First-principles data

Crystal	Space group	System	Theory	⟨d(N–W)⟩ over 2 W neighbors of the defect N [Å]	Total spin magnetic moment [μB]
2H-WSe2	P63/mmc	N on Se's site next to Nb on W's site, 2H polytype, at the measured lattice, charge -1, Cs symmetry	r2SCAN	1.994	1